With DFT-LDA, we obtain for Hf0.5Zr0.5O2:Ti (Pca2₁, Ti on 6.25% of cation sites) (stress-free, one quasi-random Hf15Zr15Ti2O64 cell, uniform polarization reversal with oxygen crossing the cation planes, through Pbcm) (remark: not checked against measurements) an activation barrier for ferroelectric switching of 133.8 meV per formula unit, a ΔE between final and initial polarization states, E_final − E_initial, with dopants kept on their original sites of 0.1 meV per formula unit and a half the switched polarization along c of 67.0 μC/cm2.

Calculations on wurtzite Al0.75Sc0.25N with Ga on 50% of the cation sites (stress-free, one quasi-random Ga24Sc12Al12N48 cell, uniform polarization reversal through the layered hexagonal structure) with DFT-LDA (remark: not checked against measurements) yield an activation barrier for ferroelectric switching of 208.4 meV per formula unit and a ΔE between final and initial polarization states, E_final − E_initial, with dopants kept on their original sites of 3.1 meV per formula unit.

Calculations on charge-compensated Mo-doped polar orthorhombic Hf0.5Zr0.5O2 (Pca2_1) with Mo on 12.5% and vacancies on 6.25% of the cation sites (stress-free, one quasi-random Zr14Hf12Mo4O64 cell, uniform polarization reversal with oxygen crossing the cation planes, through Pbcm) with HSE06 on r²SCAN+rVV10 geometries (remark: not checked against measurements) yield an activation barrier for ferroelectric switching of 213.7 meV per formula unit.

With HSE06 on r²SCAN+rVV10 geometries, we obtain for aluminum- and germanium-doped Pca2_1 Hf0.5Zr0.5O2 with the two dopants on 6.25% and 3.12% of the cation sites respectively and 1.56% of the O sites vacant for charge compensation (stress-free, one quasi-random Zr15Hf14Al2GeO63 cell, lowest unconstrained path found for polarization reversal in 32 formula units) (remark: not checked against measurements) an activation barrier for ferroelectric switching of 18.6 meV per formula unit.

Calculations on wurtzite Al0.67Sc0.33N in which Ca replaces 8.33% of the cations and O replaces 8.33% of the anions (stress-free, one quasi-random Al28Sc16Ca4N44O4 cell, uniform polarization reversal through the layered hexagonal structure) with HSE06 on r²SCAN+rVV10 geometries (remark: not checked against measurements) yield an activation barrier for ferroelectric switching of 99.1 meV per formula unit.

With DFT (PBEsol), we obtain for wurtzite ZnO with titanium substituted on 2.08% of cation sites and a compensating cation-vacancy concentration of 2.08% of cation sites (stress-free, one quasi-random Zn46TiO48 cell, lowest unconstrained path found for polarization reversal in 48 formula units) (remark: not checked against measurements) an activation barrier for ferroelectric switching of 50.7 meV per formula unit.

Calculations on ZrO2:Ge (Pca2₁, Ge on 6.25% of cation sites) ((001) film at -3% biaxial strain, one quasi-random Zr30Ge2O64 cell, uniform polarization reversal with oxygen crossing the cation planes, through Pbcm) with HSE06 on r²SCAN+rVV10 geometries (remark: not checked against measurements) yield an activation barrier for ferroelectric switching of 131.8 meV per formula unit.

Calculations on Cr-substituted wurtzite AlN (8.33% cation-site substitution) (stress-free, one quasi-random Al44Cr4N48 cell, uniform polarization reversal through the layered hexagonal structure) with r²SCAN+rVV10 (remark: not checked against measurements; an electronic state is unsure) yield an activation barrier for ferroelectric switching of 160.7 meV per formula unit, a ΔE between final and initial polarization states, E_final − E_initial, with dopants kept on their original sites of -0.1 meV per formula unit and a half the switched polarization along c of 130.3 μC/cm2.

With HSE06 on r²SCAN+rVV10 geometries, we obtain for Y-substituted wurtzite AlN (16.7% cation-site substitution) ((0001) film at +3% biaxial strain, one quasi-random Al40Y8N48 cell, lowest unconstrained path found for polarization reversal in 48 formula units) (remark: not checked against measurements) an activation barrier for ferroelectric switching of 51.5 meV per formula unit.

With r2SCAN meta-GGA, we obtain for polar orthorhombic (Pca21) ZrO2 with Al on 3.12% of the cation sites, Sc on 3.12% of the cation sites and compensating vacancies on 1.56% of the O sites (stress-free, one quasi-random Zr30AlScO63 cell, uniform polarization reversal through the tetragonal structure) (remark: not checked against measurements) an activation barrier for ferroelectric switching of 38.3 meV per formula unit, a ΔE between final and initial polarization states, E_final − E_initial, with dopants kept on their original sites of 31.0 meV per formula unit and a half the switched polarization along c of 44.5 μC/cm2.

With DFT (PBEsol), we obtain for Ga-substituted wurtzite Al0.67Sc0.33N (8.33% cation-site substitution) ((0001) film at +1% biaxial strain, one quasi-random Al28Sc16Ga4N48 cell, lowest unconstrained path found for polarization reversal in 48 formula units) (remark: not checked against measurements) an activation barrier for ferroelectric switching of 56.3 meV per formula unit.

Calculations on lanthanum- and cerium-doped Pca2_1 HfO2 with the two dopants on 6.25% and 3.12% of the cation sites respectively and 1.56% of the O sites vacant for charge compensation (stress-free, one quasi-random Hf29La2CeO63 cell, uniform polarization reversal with oxygen crossing the cation planes, through Pbcm) with DFT (PBEsol) (remark: not checked against measurements) yield an activation barrier for ferroelectric switching of 147.3 meV per formula unit, a ΔE between final and initial polarization states, E_final − E_initial, with dopants kept on their original sites of -1.1 meV per formula unit and a half the switched polarization along c of 69.0 μC/cm2.

With r2SCAN meta-GGA, we obtain for ZrO2:Ce (Pca2₁, Ce on 6.25% of cation sites) ((001) film at -1% biaxial strain, one quasi-random Zr30Ce2O64 cell, uniform polarization reversal through the tetragonal structure) (remark: not checked against measurements) an activation barrier for ferroelectric switching of 34.0 meV per formula unit, a ΔE between final and initial polarization states, E_final − E_initial, with dopants kept on their original sites of 2.7 meV per formula unit and a half the switched polarization along c of 52.4 μC/cm2.

Calculations on polar orthorhombic HfO2 (space group 29) with cation-site Ba at 3.12% and compensating O vacancies on 1.56% of the O sublattice ((111) film at -3% biaxial strain, one quasi-random Hf31BaO63 cell, uniform polarization reversal with oxygen crossing the cation planes, through Pbcm) with HSE06 on r²SCAN+rVV10 geometries (remark: not checked against measurements) yield an activation barrier for ferroelectric switching of 143.1 meV per formula unit.

With DFT (PBEsol), we obtain for wurtzite AlN with B on 16.7% of the cation sites, with the dopants filling whole columns along c (stress-free, Al40B8N48 cell, uniform polarization reversal through the layered hexagonal structure) (remark: not checked against measurements) an activation barrier for ferroelectric switching of 357.8 meV per formula unit and a ΔE between final and initial polarization states, E_final − E_initial, with dopants kept on their original sites of 0.0 meV per formula unit.

Calculations on Y/F co-substituted polar orthorhombic ZrO2, Y at 6.25% of the cation sublattice and F at 3.12% of the anion sublattice (stress-free, one quasi-random Zr30Y2O62F2 cell, uniform polarization reversal with oxygen crossing the cation planes, through Pbcm) with DFT-LDA (remark: not checked against measurements) yield an activation barrier for ferroelectric switching of 129.8 meV per formula unit, a ΔE between final and initial polarization states, E_final − E_initial, with dopants kept on their original sites of 0.0 meV per formula unit and a half the switched polarization along c of 64.4 μC/cm2.

With r2SCAN meta-GGA, we obtain for Ga-substituted wurtzite Al0.83Sc0.17N (33.3% cation-site substitution) (stress-free, one quasi-random Al24Ga16Sc8N48 cell, lowest unconstrained path found for polarization reversal in 48 formula units) (remark: not checked against measurements) an activation barrier for ferroelectric switching of 90.5 meV per formula unit.

With HSE06 on r²SCAN+rVV10 geometries, we obtain for polar orthorhombic HfO2 (space group 29) with cation-site Al at 6.25% and compensating O vacancies on 1.56% of the O sublattice ((111) film at +2% biaxial strain, one quasi-random Hf30Al2O63 cell, uniform polarization reversal with oxygen crossing the cation planes, through Pbcm) (remark: not checked against measurements) an activation barrier for ferroelectric switching of 195.9 meV per formula unit.

With DFT (PBEsol), we obtain for polar orthorhombic HfO2 (space group 29) with cation-site Mg at 3.12% and compensating O vacancies on 1.56% of the O sublattice ((111) film at -1% biaxial strain, one quasi-random Hf31MgO63 cell, uniform polarization reversal through the tetragonal structure) (remark: not checked against measurements) an activation barrier for ferroelectric switching of 64.8 meV per formula unit, a ΔE between final and initial polarization states, E_final − E_initial, with dopants kept on their original sites of 10.1 meV per formula unit and a half the switched polarization along c of 52.1 μC/cm2.

With HSE06 on r²SCAN+rVV10 geometries, we obtain for wurtzite GaN with Sc on 37.5% of the cation sites (stress-free, one quasi-random Ga30Sc18N48 cell, lowest unconstrained path found for polarization reversal in 48 formula units) (remark: not checked against measurements) an activation barrier for ferroelectric switching of 71.9 meV per formula unit.

Calculations on polar orthorhombic Hf0.5Zr0.5O2 (space group 29) with cation-site Pb at 9.38% and compensating O vacancies on 4.69% of the O sublattice (stress-free, one quasi-random Zr15Hf14Pb3O61 cell, uniform polarization reversal with the polar and spacer layers swapping roles) with HSE06 on r²SCAN+rVV10 geometries (remark: not checked against measurements) yield an activation barrier for ferroelectric switching of 48.7 meV per formula unit.

With HSE06 on r²SCAN+rVV10 geometries, we obtain for gadolinium- and cerium-doped Pca2_1 Hf0.5Zr0.5O2 with the two dopants on 12.5% and 6.25% of the cation sites respectively and 3.12% of the O sites vacant for charge compensation (stress-free, one quasi-random Hf13Zr13Gd4Ce2O62 cell, uniform polarization reversal with oxygen crossing the cation planes, through Pbcm) (remark: not checked against measurements; the polar phase is strongly distorted; a more distorted form of the stress-free polar phase is lower) an activation barrier for ferroelectric switching of 154.8 meV per formula unit.

With DFT (PBEsol), we obtain for wurtzite GaN with Nd on 8.33% of the cation sites (stress-free, one quasi-random Ga44Nd4N48 cell, lowest unconstrained path found for polarization reversal in 48 formula units) (remark: not checked against measurements) an activation barrier for ferroelectric switching of 88.6 meV per formula unit.

Calculations on lanthanum- and gadolinium-doped Pca2_1 ZrO2 with the two dopants on 3.12% and 3.12% of the cation sites respectively and 1.56% of the O sites vacant for charge compensation (stress-free, one quasi-random Zr30LaGdO63 cell, uniform polarization reversal through the tetragonal structure) with r2SCAN meta-GGA (remark: not checked against measurements) yield an activation barrier for ferroelectric switching of 35.9 meV per formula unit, a ΔE between final and initial polarization states, E_final − E_initial, with dopants kept on their original sites of 25.9 meV per formula unit and a half the switched polarization along c of 45.4 μC/cm2.